Simulation summary

alpha-Al2O3 (R-3c), Zn on Al's site next to interstitial Cu, charge +1, spin 1/2, about C1 symmetry, nucleus: Cu with 6 O at 1.95 to 2.09 Å, 1 Zn at 2.18 Å and 1 Al at 2.28 Å, part of the defect and with the most spin | r2SCAN on HSE06 geometries (remark: not checked against measurements) | ⁶³Cu NQCC (eQV_zz/h) 111 MHz